PET-OMat-S (machine-learned potential) predicts that a neutral S vacancy (next to 1 S) in a sheet of AsS2 (30-atom cell, S-rich) (remark: doubtful: it relaxed to a cell whose proportions differ from the given one's by over 8%) has a formation energy E<sub>f</sub> of 0.72 eV.
PBEsol gives the (010) surface of YHOSe (P21/m) (13.8 Å film) a specific surface energy of 0.71 J/m^2.
PBEsol+DMFT predicts that a platinum-on-bismuth substitution in kusachiite (Bi<sub>2</sub>CuO<sub>4</sub>) (1 out of 8) (remark: not the ground state) has a largest long-lived d-shell local moment in the paramagnetic state of 0.832 μB and a max. instantaneous d moment of 0.947 μB.
MACE-MPA-0 (machine-learned potential) predicts that Mg2RuIn (P63/mmc) has a lowest zone-center optical phonon frequency (negative if imaginary) of 59.20 cm^-1.
WC gives the (010) surface plane of magnesium mercury sulfide MgHgS<sub>2</sub> (Cm, monoclinic) (5.7 Å thick film) a calculated energy band gap of 2.26 eV.
PBEsol gives the (110) surface plane of Y-Ag-Al compound Y<sub>4</sub>AgAl<sub>3</sub> (P4/mmm, tetragonal) (5.0 Å thick film) a specific surface energy of 1.17 J/m^2.
optB88-vdW gives a sheet of zirconium tin selenide ZrSnSe<sub>4</sub> (Pmn2<sub>1</sub>, orthorhombic) (N = 2 layers) an electronic density of states near the Fermi level (within about 0.2 eV) of 0.312 states/eV per atom.
optB88-vdW predicts that SrPd2Al (R-3m) has an electronic density of states near the Fermi level (within about 0.2 eV) of 0.462 states/eV per atom and an average Fermi velocity of 6.261 10⁵ m/s.
PET-OMat-S (machine-learned potential) predicts that a neutral nitrogen monovacancy in indium nitride InN (36-atom supercell, In-rich conditions) has a formation energy E<sub>f</sub> of 1.11 eV.
r2SCAN predicts that a neutral palladium-on-selenium antisite defect in padmaite (PdBiSe) (24-site supercell) has a mean radial displacement of the defect's first coordination shell (positive outward) of -0.036 angstrom and a displacement d<sub>max</sub> of the most displaced host atom of 0.350 angstrom.
LDA predicts that a copper-on-cobalt substitution in hafnium cobalt silicide HfCoSi (P4/nmm, tetragonal) (1 out of 8) (remark: doubtful: it includes the strain energy of another functional's geometry) has an energy of substitution of 1.04 eV.
HSE06+D3(BJ) predicts that the lithium ruthenium bromide Li<sub>2</sub>RuBr<sub>6</sub> (P-31m, trigonal) has a net spin moment of 0.22 μB per atom.
PET-OMAD-S+D3(BJ) (machine-learned potential) gives the gold bismuth telluride AuBiTe<sub>3</sub> (Cmc2<sub>1</sub>, orthorhombic) a formation enthalpy of 0.06 eV per atom.
HSE06 gives the (110) surface plane of Mg-Nb-Ir compound Mg<sub>2</sub>NbIr (F-43m, cubic) (4.5 Å thick film) (remark: doubtful) a vacuum work function of 3.91 eV.
PET-OMat-S (machine-learned potential) gives the (100) surface of K3NiO2 (P42/mnm) (9.0 Å film) a specific surface energy of 0.47 J/m^2.
HISS predicts that Li2YO6I (R-3) has a calculated energy band gap of 6.08 eV.